DFT (r2SCAN) run on LuFe₂Si₂ (space group #139) finished: largest atom-resolved magnetic moment = 2.55 Bohr magnetons, magnetisation μ0M = 0.77 T, Fermi-level spin polarization magnitude = 4 %, energy gain of the FM state over the most stable alternative spin configuration = 44 meV per magnetic atom
DFT (r2SCAN) run on Gd₃Pt₄ (space group #148) (remark: the magnetic order is undecided) finished: largest atom-resolved magnetic moment = 7.03 Bohr magnetons, magnetisation μ0M = 1.70 T, Fermi-level spin polarization magnitude = 29 %, energy gain of the FM state over the most stable alternative spin configuration = 3 meV per magnetic atom